First-principles data

HSE06 ΔSCF on r2SCAN geometries gives an O atom (neighbours Zn at 1.96 Å (which has 4 O), Zn at 2.03 Å (4 O), Zn at 2.05 Å (4 O), Zn at 2.10 Å (4 O)) in amorphous Ga-Zn oxide (Ga:Zn = 1:5) (defect-free, quenched sample 2) (remark: not checked against measurements; a learned potential made the glass) an O 1s XPS binding energy shift vs. the mean over O atoms in the defect-free film of -0.21 eV. transition-state theory on ωB97M-V//r2SCAN+rVV10 gives bis(2,4-dimethylpentadienyl)ruthenium adsorbed on a full inhibitor layer of acetic acid (bound by AcOH + OH* → C2H3O2* + H2O; 0.7 per nm²) on model SiOCH: methylated a-SiO2, 2.8 Si-CH3 nm⁻², 1.4 OH nm⁻² (lateral cell area 1.45 nm², under 10 Pa of gas) (remark: not checked against measurements; one patch of a glass that a learned potential made; the slab may have a lower form; with estimated vibrations) a log10 of the fractional coverage of physisorbed or chemisorbed intact molecules in equilibrium with the gas at 250 °C, not counting reactions of -9.0. r2SCAN with a full core hole gives an O atom (neighbours Ga at 1.82 Å (which has 4 O), In at 2.08 Å (5 O), In at 2.18 Å (6 O)) in a-In–Ga–Zn–O with cation ratio In:Ga:Zn = 5:1:3 (quenched, defect-free, sample ID 3, 1 eV broadening applied, energy calibrant: measured ZnO peak) (remark: such values missed their lab check; a learned potential made the glass) an oxygen K-edge XAS onset (0.25 Mb cross-section threshold) of 531.66 eV, an O K-edge absorption centroid position in the 528–548 eV window of 538.71 eV, a photon energy of the 1st of 4 absorption maxima at the oxygen K edge of 533.7 eV, an O K-edge absorption peak energy (2nd of 4 peaks) of 537.1 eV, an oxygen K-edge NEXAFS peak position (3rd peak out of 4) of 541.4 eV and an oxygen K-edge absorption peak energy (4th of 4 peaks) of 544.3 eV. GGA-PBEsol predicts that polar orthorhombic (Pca21) HfO2 with Sm on 12.5% of the cation sites and compensating vacancies on 3.12% of the O sites (fully relaxed, one Hf28Sm4O62 special quasirandom structure (SQS), single-domain, x_1 along the long axis and x_3 along P, with P referenced to fluorite) (remark: not checked against measurements) has a stiffness tensor element c11 of 316 GPa, a stiffness tensor element c22 of 360 GPa, a stiffness tensor element c33 of 363 GPa, a stiffness tensor element c23 of 129 GPa, a stiffness tensor element c13 of 111 GPa and a stiffness tensor element c12 of 141 GPa. RPBE + defect scattering theory predicts that Si on Al's site in IrAl (Pm-3m) (remark: not checked against measurements) has a dρ_0/dc (c → 0) of 1.04 μΩ cm per at.%. r²SCAN predicts that an O atom (bonded to 2 In and 2 Zn; 2.55 Å from the defect) at interstitial H (charge -1; as a hydroxyl; nearest metals In at 2.5 Å, In at 2.6 Å, In at 2.8 Å, In at 2.8 Å and Zn at 3.4 Å) in a-In–Ga–Zn–O with cation ratio In:Ga:Zn = 10:1:1 (remark: such values missed their lab check; a learned potential made the glass; it may ionize in a larger cell; metals trap two of the electrons, and in HSE06 such forms are almost never as stable as charge +1) has a ¹⁷O quadrupole coupling C_Q (eQV_zz/h) of 1.71 MHz and a η_Q of 0.29. r²SCAN gives the metal atom (of those within 4 Å) whose 1s level changes most at interstitial H (charge +1) in amorphous InGaZnO4 (cooled at 270 K/ps) (remark: such values missed their lab check, which had only other elements; a learned potential made the glass; some sites include a lasting rearrangement of the glass) a mean abs(C_Q) of ¹¹⁵In over 8 sites where the atom is In of 227 MHz, a lower end of the range of ¹¹⁵In C_Q magnitudes at 8 indium sites of 88 MHz, a magnitude of the ¹¹⁵In NQCC C_Q, highest of 8 In-occupied sites of 318 MHz, a site-to-site variation in the absolute ¹¹⁵In quadrupole coupling constant C_Q (1σ, 8 indium sites) of 82 MHz, a ¹¹⁵In NMR quadrupolar coupling magnitude abs(C_Q), averaged over the 3 sites with 5 In–O bonds each of 201 MHz and a ¹¹⁵In NMR quadrupolar coupling magnitude abs(C_Q), averaged over the 4 sites with 6 In–O bonds each of 240 MHz. r2SCAN+rVV10//rev-vdW-DF2 gives the reaction SiBr* + H* → HBr* + Si* on Si-terminated hexagonal MoSi2(10-11) (remark: not checked against measurements) a surface reaction energy ΔE, each adsorbate in its own cell of 1.47 eV. r2SCAN+rVV10//rev-vdW-DF2 gives the surface reaction SiClF2* → SiF2* + Cl* on the Si-terminated IrSi(011) surface (axes b < a < c) (remark: not checked against measurements) a surface reaction energy ΔE, each adsorbate in its own cell of -0.60 eV. rev-vdW-DF2//r2SCAN+rVV10 predicts that the reaction O-H* + Hf(NMe2)4 → O-Hf(NMe2)3* + HNMe2 (first ligand exchange) on hydroxylated monoclinic HfO2(001) with 7.6 bridging OH/nm² (1.06 nm² supercell) (remark: not checked against measurements) has an adsorption energy prior to reaction, negative for binding of -1.74 eV, an energy of reaction between isolated reactants and isolated products of -1.90 eV, a ΔE_rxn from the separated reactants to the separated products, at the most favourable site found of -2.40 eV, an E(adsorbed products) − E(separated reactants), before desorption of -2.07 eV and a product desorption energy of 0.16 eV. DD-PBE0 on HSE06 geometries gives the divacancy in α-Ge (at the measured lattice, charge -2, spin 1, about C2h symmetry, nucleus: Ge with 3 Ge at 2.49 to 2.51 Å, 3.35 Å from the atom with the most spin, mean of 2 alike) (remark: the ground state is unsure; probably depends on the cell's size; the isotropic part lacks core polarization) a ⁷³Ge Fermi contact hyperfine interaction of -44.1 MHz and a ⁷³Ge dipolar hyperfine constant T (A∥ = a_iso + 2T) of -1.24 MHz. PBE0-D3(BJ) predicts that the gas-phase reaction CoI → Co + I (remark: spin-orbit coupling is treated only roughly) has a d_reactant(Co-I), leaving ligand of 2.386 angstrom, a Σ(Wiberg-Mayer bond orders) to the leaving ligand of 0.86, a relaxed bond stiffness (inverse compliance) of the bond being cleaved of 164 N/m, a QTAIM charge of the leaving ligand in the reactant of -0.45 e and an unrelaxed electronic dissociation energy of 277 kJ mol⁻¹. r²SCAN gives Sn on Ru's site at the I2 stacking fault on (0001) in Ru (P63/mmc) (remark: not checked against measurements; the reference site may not be converged) a segregation energy at the site closest to the fault plane (negative = bound) of -0.830 eV. r²SCAN predicts that wurtzite-structure Al0.75Sc0.25N containing 8.33 at.% zinc and 8.33 at.% titanium relative to total cations (no applied stress, one SQS realization with cell contents Al28Sc12Ti4Zn4N48) has a stiffened longitudinal acoustic velocity along c of 8.53 km s⁻¹. HSE06 predicts that tantalum at the zirconium position in ZrO2 (P4_2/nmc, no. 137) (remark: this charge state isn't settled) has a nearest-neighbor Ta-O distance (charge state -3) of 2.05 angstrom and a distance of the Ta atom from the lattice site, charge -3 of 0.52 angstrom. rev-vdW-DF2//r2SCAN+rVV10 predicts that the reaction Al* + F* + Si(CH3)3(OCH3)(g) → Al(OCH3)* + SiF(CH3)3(g) at a top Al atom (originally bonded to 2 O and 2 F) on am-Al2O3 with 7.2 F per nm² of surface (1.11 nm² supercell) (remark: not checked against measurements; one patch of a glass that a learned potential made; the surface is metastable, as it has a lower form) has a ΔE_uptake of the ligand of -0.35 eV.